First-principles data

bare TiN(100) surface relative to an amorphous Si₃N₄ surface with NH₂ and NH densities of 4.3 and 4.3 nm⁻², initial uptake of bis(cyclopentadienyl)ruthenium after the inhibitor butanal (100 Pa; a layer with a one-molecule gap in each cell wherever it stays), precursor gas at 10 Pa / transition-state theory on optB88-vdW//r2SCAN+rVV10 (no better than guessing on published processes) (remark: r2SCAN+rVV10 missed its lab check on sticking probabilities; first steps on ideal surfaces, not a film's selectivity; one patch of a glass that a learned potential made; the limits are for a further step that takes 1 s or no time; the slab has a lower form; this approach missed its lab check on selectivity; uptake on TiN(100) is rough) / lower bound on log₁₀(r_TiN(100)/r_Si₃N₄) at 150 °C -14.2 / lower bound on log₁₀(r_TiN(100)/r_Si₃N₄) at 250 °C -11.4 / lower bound on log₁₀(r_TiN(100)/r_Si₃N₄) at 350 °C -10.8 / upper bound on log10(r_TiN(100)/r_Si₃N₄) at 150 °C -12.0 / upper bound on log10(r_TiN(100)/r_Si₃N₄) at 250 °C -9.6 / upper bound on log10(r_TiN(100)/r_Si₃N₄) at 350 °C -7.9